First-principles data

ferroelectric LiNbO3 in R3c / MACE-MPA-0 (machine-learned potential) / energy relative to the R-3c structure -33.91 meV/atom